Calculated properties

F/Ru(10$\bar{1}$0) with 13.1 F atoms nm⁻² adsorbed on the originally clean surface, 0.92 nm² cell by r2SCAN+rVV10 (remark: from a provisional projection; r2SCAN+rVV10's magnetism here may be an artefact) -> mean F-Ru ICOHP (added F bonded to 2 Ru) -2.23 eV, mean F-Ru bond order ICOBI (added F bonded to 2 Ru) 0.26